First-principles data

Calculations on RuSi4P4 in P1 with DFT (r2SCAN) yield an E_above_hull of 0.0 meV/atom, a cohesive energy of 4.69 eV/atom and a D_calc of 3.70 g/cc. Calculations on Bi14Br16Pd in P-1, #2 with r2SCAN+rVV10 yield an E_above_hull of 17 meV/atom, a cohesive energy of 2.62 eV/atom, a D_calc of 6.70 g/cc and an energy of formation including the spin-orbit interaction of -0.520 eV/atom.